First-principles data

* clean Si0.5Ge0.5(001)-2×1, band of the antisymmetric Ge-H stretch of GeH3 bonded to Si (one mode per cell) at the reacting site after the step GeH4(g) → GeH3* + H* (at the two atoms of one dimer (bare Si and bare Si)), computational cell 2.5 nm² in area: r2SCAN+rVV10 (remark: not checked against measurements; this method's intensities are noisy on Si and Ge, and weak ones by twofold or more; the product may have lower forms) integrated IR absorption intensity per cell, polarised along the surface normal 0.5 km/mol
* (10-10) surface of AlN with one NH2 group bonded to each outermost aluminum and one hydrogen atom to each outermost nitrogen, band of the C-H stretch of CH3 bonded to N (the 3rd highest in wavenumber of 3 such; one mode per cell) at the reacting site after the step N-H* + Hf(NMe2)4 → N-Hf(NMe2)3* + HNMe2, computational cell 0.9 nm² in area: PBEsol (remark: not checked against measurements; the product may have lower forms) integrated IR absorption intensity per cell, polarised along the surface normal 23 km/mol
* hydroxylated MgO(111), with 13.1 bridging OH per nm², band of the bend of OH bonded to three Mg and Mo (the lower in wavenumber of 2 such; one mode per cell) at the reacting site after the step O-H* + MoO2Cl2 → O-MoO2Cl* + HCl, 0.9 nm² cell: PBEsol (remark: not checked against measurements; the product may have lower forms; rough, from few k-points) sum of the two in-plane components of the infrared intensity per cell 250 km/mol
* otherwise H-covered Si(110), band of the Si-H stretch of SiH bonded to Ge and two Si (one mode per cell) at the reacting site after the step Si2H6(g) → Si2H5* + H* (at two bonded surface atoms (bare Ge and bare Ge)), 1.3 nm² cell: r2SCAN+rVV10 (remark: not checked against measurements; this method's intensities are noisy on Si and Ge, and weak ones by twofold or more; the product may have lower forms) integrated IR absorption intensity per cell, polarised along the surface normal 4.0 km/mol